Calculated properties

BaYLiAg (I4/mmm) / WC (remark: doubtful: it includes the strain energy of another functional's geometry) / ΔE_mix vs. P4/mmm BaYAg2 and P4/mmm BaYLi2 -25.76 meV per atom